Q: What does r²SCAN on HSE06 geometries give for interstitial F next to interstitial H in monoclinic HfO2 in P21/c (charge -1, spin 1/2, about C1 symmetry, nucleus: Hf with 7 O at 2.04 to 2.25 Å, 5.67 Å from the atom with the most spin) (remark: hardly checked against measurements for such a metal; this charge is never the stable one; the orbital term is left out, and may be large; the isotropic part lacks core polarization)?
A: The isotropic hyperfine coupling constant of ¹⁷⁷Hf is 14.5 MHz and the ¹⁷⁷Hf anisotropic hyperfine parameter b (A∥ = a + 2b) is -0.33 MHz.